When tin on the magnesium site (next to 3 Ga, 2 Mg and 3 Zn) in Mg10Zn3Ga3 [P-62m] (1 in 20) is calculated with r2SCAN+rVV10 (remark: doubtful: it includes the strain energy of another functional's geometry), the substitutional energy is 0.45 eV.
When the MnFeB3 (001) surface [Cmcm] (7.4 Å film) is calculated with r²SCAN, the surface energy per unit area is 2.61 J/m2.
When Ca2Pd4AgSb3 [P-4m2] is calculated with MACE-MPA-0 (machine-learned potential), the bulk modulus K is 72 GPa.
We ran HSE06 on the (100) surface of RuCu5 [C2/m] (7.7 Å film) and found that its WF is 4.59 eV.
When LiCO2 [P21/c] is calculated with MS-B86bl, the calculated largest energy gap near the Fermi level is 4.344 eV and the calculated gap between the highest occupied and lowest unoccupied levels is 4.344 eV.
We ran r2SCAN+SOC on neutral interstitial calcium in Ca3MgIn12 [P4/mmm] (32-atom cell, from the pure elements) and found that its formation energy is 0.19 eV.
When CoS2Cl2 [C2/m] is calculated with MACE-MPA-0 (machine-learned potential), the formation energy is -0.45 eV per atom.
We ran PBEsol on the Mo8Ru (110) surface [I4/mmm] (6.6 Å film) and found that its DOS within ~0.2 eV of EF is 1.252 states/eV per atom.
When NaLi2MoO3F3 [R3] is calculated with RPA@r2SCAN (remark: doubtful: it includes the strain energy of another functional's geometry), the formation energy is -2.59 eV per atom.
We ran optB88-vdW on CsRbAu2O2 [Immm] and found that its formation energy is -1.05 eV per atom.
When HoAgTe2 [P-421m] is calculated with r²SCAN, the formation energy is -1.12 eV per atom.
We ran LDA on Fe substituting for Co (site 1 of 3) in Ir3Co4Ag [P2/m] (1 in 16) and found that its DOS within ~0.4 eV of EF is 1.334 states/eV per atom, its spin polarization near the Fermi level is -22.88 %, its net magnetic moment of the simulation cell (spin only) is 29.09 Bohr magnetons and its max. atomic spin moment ms is 2.724 Bohr magnetons.
When the IrCo (001) surface [I41/amd] (3.7 Å film) is calculated with PBEsol, the WF is 5.37 eV.
When scandium on the indium site in InAl3N4 [Cmmm] (1 in 4) is calculated with evGW0@r2SCAN, the calculated largest energy gap near the Fermi level is 4.530 eV and the calculated gap between the highest occupied and lowest unoccupied levels is 4.530 eV.
When a (110) film of W2PtPd3 (about 9 Å thick (on the ordered crystal's own axes), with Ag for the outermost Pd) is calculated with HSE06, the DOS within ~0.2 eV of EF is 0.402 states/eV per atom.
We ran PET-OMat-S (machine-learned potential) on VCrIrSi [F-43m] and found that its formation energy is -0.46 eV per atom.
When the Fe2Pd8Al (100) surface [C2/m] (6.6 Å film) is calculated with PBEsol, the surface energy per unit area is 2.09 J/m2.
We ran HSE06 on TaNb6Co6 [R-3m] and found that its calculated bandgap energy is 0.00 eV.
When the Rb2NiBr5 (100) surface [I4mm] (14.9 Å film) is calculated with PBEsol, the magnetic moment is 0.12 μ_B/atom.
We ran HSE03 on the InGa2As2Sb (100) surface [Imm2] (6.3 Å film) and found that its EA is 4.43 eV.
When Ge substituting for As in Cu5SnAs [P4/mmm] (1 in 4) is calculated with HSE06, the substitutional energy is 0.43 eV.
When Ti2Al3Pt3 [Pmmn] is calculated with BEEF-vdW, the V/N is 15.6 Å3/atom.
We ran PBEsol on silver on the niobium site in Cu3Au-type NbIr3 (12.5% Ag) and found that its DOS within ~0.4 eV of EF is 0.595 states/eV per atom.
We ran PBEsol on the (101) surface of Mg5Y [P4/mmm] (13.3 Å film) and found that its WF is 3.61 eV.